First-principles data

Q: What does r²SCAN-D4/SMD//B3LYP-D4 give for the aqueous cleavage of the Si-Si bond of SiH2(OH)-Si(SiH3)3 (a cluster model of silicon) by OH⁻ (3 further explicit waters, etchant at 1 mol/L, associative path) (remark: this method missed its lab check)?
A: The Gibbs energy of the reactant complex relative to the separated reactants (25 °C) is -23.9 kJ/mol, the Gibbs energy of the first transition state relative to the separated reactants (Si-O forms, 25 °C) is 33.3 kJ/mol, the Gibbs energy of the first intermediate relative to the separated reactants (adduct, 25 °C) is -0.6 kJ/mol, the Gibbs energy of the second intermediate relative to the separated reactants (with the bond broken and a new group on the center, 25 °C) is -44.6 kJ/mol, the Gibbs energy of the third transition state relative to the separated reactants (H transfer, 25 °C) is -35.4 kJ/mol and the Gibbs energy of the product complex relative to the separated reactants (25 °C) is -88.9 kJ/mol.